Simulation summary

We ran RPBE//r2SCAN+rVV10 on the etch step (*O)3Si(OH) + HF(g) + H2O(g) → (*O)2SiF(OH) + *OH + H2O(g) (HF breaking the Si-O back bond, with H2O as the proton's relay) on a-SiO2 (1.4 free OH nm⁻²) (Si site with initial Si-O bond lengths of 1.62, 1.63, 1.65 and 1.66 Å, cleavage of the 1.66 Å bond, 1.45 nm² surface cell) (remark: not checked against measurements; a lower adsorbed state, with the proton already passed, may exist; one patch of a glass that a learned potential made; one site of one small amorphous model; the surface is metastable, as it has a lower form) and found that its energy of co-adsorption of both molecules prior to reaction (exothermic negative) is -0.51 eV.
When the etch step (*N)2(*NH)Ge(NH2) + HF(g) + H2O(g) → (*N)2(*NH)GeF + H2O(g) + NH3(g) (HF replacing NH2, with H2O as the proton's relay; Ge in place of the reacting Si atom) on β-phase Si3N4 (0001) surface functionalized with NH2 at 6.0 groups/nm² and NH at 6.0 groups/nm² (1.50 nm² supercell) is calculated with HSE06-D3(BJ)//r2SCAN+rVV10 with a ωB97M-V cluster correction (remark: not checked against measurements), the energy of co-adsorption of both molecules prior to reaction (exothermic negative) is -1.23 eV, the reaction energy ΔEr (free reactants → free products) is -0.57 eV, the reaction energy before product desorption (relative to isolated reactants) is -1.28 eV and the energy cost of releasing both volatile products from the surface into the gas phase is 0.72 eV.
When the etch step (*Si)Si(OH)3 + H2O(g) + NH3(g) → *SiH + NH3(g) + Si(OH)4(g) (H2O breaking the last Si-Si back bond, with NH3 as the proton's relay; once the site has reacted with 2 H2O) on Si(100)-(2×1), with one H on each dimer atom (1.18 nm² cell) is calculated with r2SCAN+rVV10 (remark: not checked against measurements), the E_ads of both molecules together before reaction (negative if bound) is -1.00 eV, the reaction energy ΔE = E(separated products) − E(separated reactants) is -1.10 eV, the ΔE from separated reactants to adsorbed products, prior to desorption is -1.76 eV and the total desorption energy of both volatile products is 0.66 eV.